DFT results

formula; symmetry; functional; result
cubic ZnBi2S4; Fd-3m; r2SCAN+rVV10; "electron DOS mass mde 0.17 m₀; CB effective density of states at room temperature 1.7e+18 cm⁻³; energy separation between the two lowest conduction bands 1.66 eV; mh 0.86 m₀; density-of-states mass md* for holes 3.8 m₀; 300 K effective density of valence-band states NV 1.8e+20 cm⁻³"
orthorhombic Ca4N4Se; Pnma; DFT (r2SCAN); resistivity–mean free path product along the worst axis 51.7 ×10⁻¹⁶ Ω m²
orthorhombic Co10ZrSc; Pmmm; DFT (r2SCAN); "magnitude of e²qQ/h at the Zr site 45.3 MHz; maximum zirconium nuclear quadrupole resonance (NQR) frequency 13.6 MHz"
RhAuBi3; P21/c; r2SCAN+rVV10; resistivity–mean free path product along the worst axis 32.1 ×10⁻¹⁶ Ω m²
orthorhombic BeCdSe2; Pmc2_1; DFT (r2SCAN); E_f -0.8 eV per atom
Sr2IrIn; Amm2; DFT (r2SCAN); "first-neighbor distance r(Ir–In) 2.65 Å; first-neighbor distance r(Sr–In) 3.28 Å; first-neighbor distance r(Sr–Ir) 3.31 Å"
monoclinic Ag5DyBa2S6; C2/m; r2SCAN shifted to the HSE06 gap; "refractive index n along [010] at λ = 589 nm 2.63; principal refractive index at 589 nm (30° from a) 2.70; refractive index n for 589 nm light polarised at 35° to the c axis 2.74"
V2MnFe; Fm-3m; DFT (r2SCAN); "bare plasma frequency ωpl 4.56 eV; √⟨v_F²⟩ 5.19 ×10⁵ m/s; electrical resistivity times electron MFP 12.9 ×10⁻¹⁶ Ω m²; current spin polarization 86 %"
monoclinic UCa2Rb3O6; C2/m; r2SCAN+U; site-projected magnetic moment of U 0.91 μ_B
triclinic C16H18S2; P-1; r2SCAN+rVV10; "elastic stiffness constant C44 6.0 GPa; elastic stiffness constant C55 7.0 GPa; elastic stiffness constant C66 5.0 GPa; elastic stiffness constant C14 -0.2 GPa; elastic stiffness constant C15 1.1 GPa; elastic stiffness constant C16 1.3 GPa"
Zr2Al3C4; P63/mmc; DFT (r2SCAN); "⟨q_Bader⟩(Zr) 1.95 e; ⟨q_Bader⟩(Al) 2.37 e; ⟨q_Bader⟩(C) -2.75 e"
monoclinic Zn2RuLa2; C2/m; DFT (r2SCAN); volume per atom 24 Å3/atom
monoclinic C7H7ClCoN2O4; C2/c; r2SCAN+rVV10; "opposite-spin valence band edge below the VBM 0.45 eV; spin splitting between the conduction band edges 1.47 eV"
rhombohedral HfP2Se6; R3; r2SCAN+rVV10 shifted to the HSE06 gap; "index of refraction at 589 nm for light polarized perpendicular to the c-axis 3.26; c-axis refractive index at 589 nm 2.78"
triclinic C14H28N2O8; P-1; r2SCAN+rVV10; "me* (6° from a*) 2.2 m₀; electron effective mass at 4° from the c axis 3.0 m₀; me* (⊥ ac) 21 m₀"
rhombohedral PuPaLi2O6; R-3; hybrid DFT (HSE06); computed Eg (direct) 2.93 eV
tetragonal NiCu3Se4; I-42m; DFT (r2SCAN); "first-neighbor distance r(Ni–Se) 2.30 Å; first-neighbor distance r(Cu–Se) 2.36 Å"
triclinic C2H6KO10P2V2; P-1; r2SCAN+U+rVV10; "n(K 3p) per atom summed over filled states 6.0; centroid of the occupied K 3p PDOS (E_VBM = 0) -12.35 eV; n(V 3d) per atom summed over filled states 2.9; centroid of the occupied V 3d PDOS (E_VBM = 0) -3.90 eV; n(H 1s) per atom summed over filled states 0.6; centroid of the occupied H 1s PDOS (E_VBM = 0) -6.37 eV"
rhombohedral Ba3FeB3O9; R-3; r2SCAN+U; "rate of change of the band gap with pressure 13.2 meV/GPa; computed band gap volume deformation potential -1.20 eV; computed direct band gap deformation potential ∂Eg,dir/∂ln V -1.20 eV; fractional change in magnetic moment per fractional change in volume 0.01; inverse volume compressibility 91.1 GPa"
trigonal VNiTe; P-3m1; r2SCAN+rVV10; "fractional change in magnetic moment per fractional change in volume 1.65; inverse volume compressibility 39.5 GPa"
orthorhombic Mg3O2H2F4; Pnnm; DFT (r2SCAN); "magnitude of e²qQ/h at the H site 0.304 MHz; maximum hydrogen nuclear quadrupole resonance (NQR) frequency 0.229 MHz; EFG Vzz (F) -3.75 ×10²¹ V/m²; (Vxx − Vyy)/Vzz at the F site 0.57"
Mg4IrPdIn2; P-6m2; DFT (r2SCAN); "n(Ir 5d) per atom summed over filled states 8.5; occupied Ir 5d band centre relative to EF -2.28 eV; n(Pd 4d) per atom summed over filled states 9.5; occupied Pd 4d band centre relative to EF -3.34 eV; n(In 5s) per atom summed over filled states 1.4; occupied In 5s band centre relative to EF -5.85 eV"
tetragonal Ga4AuIr3Y2; P-4m2; DFT (r2SCAN); "n(Ga 4s) per atom summed over filled states 1.1; occupied Ga 4s band centre relative to EF -7.28 eV; n(Ga 4p) per atom summed over filled states 2.2; occupied Ga 4p band centre relative to EF -3.73 eV"
tetragonal SnMoTi; I4/mmm; DFT (r2SCAN); "EFG Vzz (Ti) 0.89 ×10²¹ V/m²; (Vxx − Vyy)/Vzz at the Ti site 0.00; magnitude of e²qQ/h at the Ti site 5.32 MHz; maximum titanium nuclear quadrupole resonance (NQR) frequency 1.14 MHz; EFG Vzz (Mo) 5.10 ×10²¹ V/m²; (Vxx − Vyy)/Vzz at the Mo site 0.00"